Computed values

DFT-HSE06 predicts that the O–Ca complex (O_N–Ca_Al) in 2H-AlN (charge +1, spin 1/2, about C1 symmetry, nucleus: N with 3 Al at 1.90 to 1.94 Å and 1 Ca at 2.22 Å, with the most spin) has a nitrogen-14 hyperfine interaction tensor eigenvalue closest to zero of -12.4 MHz, a nitrogen-14 hyperfine interaction tensor eigenvalue with the middle absolute value of -12.5 MHz, a largest-magnitude principal value of the ¹⁴N hyperfine tensor of 94.8 MHz and a core-polarization correction to the ¹⁴N Fermi-contact hyperfine coupling of -35.5 MHz.

DFT-HSE06 gives Ge adatom on a freestanding h-BN monolayer (remark: not checked against measurements) a binding energy of the free neutral atom to the sheet (positive if bound) of 0.36 eV.

r2SCAN on r2SCAN+rVV10 geometries gives intact adsorbed RuO4 on clean Pd(111) surface (coverage 0.95 × 10¹⁴ cm⁻²) a surface work function in the presence of the adsorbate of 5.94 eV.

HSE06-D3(BJ) on r2SCAN+rVV10 geometries gives a HfS2 monolayer on a polar CuBiP2S6 monolayer (√3×√3 HfS2 on the Cu side of the 1×1 polar layer, rotated 30°, polar layer strained to match and polarized toward the interface) (remark: not checked against measurements) an electrostatic potential offset of the upper vacuum from the lower vacuum of 0.350 V.